DFT results

r²SCAN+rVV10 with HSE06 band edges run on triclinic C20H14N2O8 in P-1, O-site S (S_O), Wyckoff position 2i (0.01, 0.84, 0.11), chemical potentials set by the decomposition products finished: formation energy (charge 0, Fermi level at VBM) = 0.39 eV